Task: estimate the r²SCAN result for the (101) face of scheelite strontium tungstate in I41/a, no. 88 (Sr-terminated, with O beneath).
Answer: surface energy per unit area 0.66 J/m²

Task: estimate the HSE06 result for interstitial Se in YSbSe3 in P21/m (remark: further charges may be stable).
Answer: (0/2-) thermodynamic transition level above the valence band edge 0.81 eV and (0/2-) thermodynamic transition level below the conduction band edge 0.53 eV